First-principles data

Task: estimate the DFT (r2SCAN) result for KNaRuO₄ [Pna2₁, #33].
Answer: mass that the first step gives off as O2 2.5 %

Q: What does r²SCAN+U give for La2FeAlO6 [R-3]?
A: The mass that the first step gives off as O2 is 5.3 %.

Q: What does r²SCAN+U give for cobalt(II) pyroarsenate [Cc, #9]?
A: The mass that the first step gives off as O2 is 2.8 %.

Task: estimate the DFT (r2SCAN) result for CaSn₂O₄ [Imma, #74].
Answer: mass that the first step gives off as O2 4.7 %

Task: estimate the r²SCAN+rVV10 result for Ca₂Bi₂SiO₄(PO₄)₂ [P1, #1].
Answer: mass that the first step gives off as O2 1.9 %

Task: estimate the hybrid DFT (HSE06) result for Ba₃Sb₂O₈ [R3̄m, #166].
Answer: mass that the first step gives off as O2 2.0 %

Task: estimate the DFT (r2SCAN) result for Zn₂AuInO₄ [R3m, #160] (species: O2, start: crystal).
Answer: mass that the first step gives off as O2 1.6 %

Task: estimate the DFT (r2SCAN) result for K₃NaRu₂O₈ [C2/c, #15].
Answer: mass that the first step gives off as O2 1.1 %

Q: What does DFT (r2SCAN) give for RbNaRuO₄ [Pnna, #52]?
A: The mass that the first step gives off as O2 is 2.0 %.